Calculated properties

Calculations on MgRhZn (space group Imma, orthorhombic) (on the lattice of MgAgZn) with r2SCAN yield an electron-phonon coupling parameter of 0.480 and an electron mean free path (EMFP) at room temperature of 5.069 nm. Calculations on Cu2Ni (space group Cmcm, orthorhombic) with r2SCAN yield an electron-phonon coupling parameter of 0.068 and an electron mean free path (EMFP) at room temperature of 41.28 nm. Calculations on Ta2MoCB2 (space group Pm) with r2SCAN yield an electron-phonon coupling parameter of 0.407 and an electron mean free path (EMFP) at room temperature of 5.336 nm. With r2SCAN, we obtain for Zr2TaCN (space group C2, monoclinic) an electron-phonon coupling parameter of 0.338 and an electron mean free path (EMFP) at room temperature of 6.100 nm. Calculations on TiV2C (space group Cmcm) with r2SCAN yield an electron-phonon coupling parameter of 0.533 and an electron mean free path (EMFP) at room temperature of 3.273 nm. Calculations on PtRuCuAl3 (space group Pmm2, orthorhombic) with r2SCAN yield an electron-phonon coupling parameter of 0.339 and an electron mean free path (EMFP) at room temperature of 6.782 nm. Calculations on HfTaNbCu (space group F-43m) (on the lattice of HfTaNbIr) with r2SCAN yield an electron-phonon coupling parameter of 0.493 and an electron mean free path (EMFP) at room temperature of 3.831 nm. Calculations on TaTiC2 (space group Pmmn, orthorhombic) with PBEsol yield an electron-phonon coupling parameter of 0.480 and an electron mean free path (EMFP) at room temperature of 7.166 nm. With r2SCAN, we obtain for ZrTiMoCu (space group F-43m) an electron-phonon coupling parameter of 0.389 and an electron mean free path (EMFP) at room temperature of 4.951 nm. With PBEsol, we obtain for BaSrCuAg (space group F-43m, cubic) (on the lattice of BaSrPdAg) an electron-phonon coupling parameter of 0.474 and an electron mean free path (EMFP) at room temperature of 5.135 nm. With r2SCAN, we obtain for Ca2CuNi2 (space group Immm, orthorhombic) an electron-phonon coupling parameter of 0.194 and an electron mean free path (EMFP) at room temperature of 12.49 nm. With r2SCAN, we obtain for Y6Al2C (space group Fm-3m, cubic) an electron-phonon coupling parameter of 0.460 and an electron mean free path (EMFP) at room temperature of 3.829 nm. With r2SCAN, we obtain for IrPtAl4 (space group C2/m) an electron-phonon coupling parameter of 0.853 and an electron mean free path (EMFP) at room temperature of 7.225 nm. Calculations on Mo3P (space group Pm-3n, cubic) with r2SCAN yield an electron-phonon coupling parameter of 0.870 and an electron mean free path (EMFP) at room temperature of 3.703 nm. Calculations on NiTeSe (space group Pmn21, orthorhombic) with r2SCAN yield an electron-phonon coupling parameter of 0.444 and an electron mean free path (EMFP) at room temperature of 5.108 nm. With r2SCAN, we obtain for IrAl2 (space group Fm-3m, cubic) an electron-phonon coupling parameter of 0.470 and an electron mean free path (EMFP) at room temperature of 11.69 nm. With r2SCAN, we obtain for Co4HfTaSi4 (space group Cmmm, orthorhombic) an electron-phonon coupling parameter of 0.227 and an electron mean free path (EMFP) at room temperature of 9.948 nm. With r2SCAN, we obtain for trigonal BaSi2 (-2.4% uniaxial strain along [11-20], other dimensions held) an electron-phonon coupling parameter of 0.346 and an electron mean free path (EMFP) at room temperature of 9.310 nm. With r2SCAN, we obtain for Ta2NbB4 (space group Immm, orthorhombic) (on the lattice of Ta2VB4) an electron-phonon coupling parameter of 0.314 and an electron mean free path (EMFP) at room temperature of 14.70 nm. Calculations on MgScB4 (space group Pmmm, orthorhombic) (1 + 1 superlattice) with r2SCAN yield an electron-phonon coupling parameter of 0.311 and an electron mean free path (EMFP) at room temperature of 17.30 nm. With PBEsol, we obtain for TaNbCo6 (space group Fm-3m, cubic) (+1% biaxial strain in the (110) plane) an electron-phonon coupling parameter of 0.192 and an electron mean free path (EMFP) at room temperature of 9.089 nm. With r2SCAN, we obtain for CoNiB2 (space group Amm2, orthorhombic) (at 4 GPa) an electron-phonon coupling parameter of 0.349 and an electron mean free path (EMFP) at room temperature of 6.374 nm. Calculations on LaCoC2 (space group Amm2, orthorhombic) with PBEsol (remark: doubtful) yield an electron-phonon coupling parameter of 0.250 and an electron mean free path (EMFP) at room temperature of 4.592 nm. With r2SCAN, we obtain for V6WSn (space group Pm-3) an electron-phonon coupling parameter of 0.465 and an electron mean free path (EMFP) at room temperature of 2.496 nm.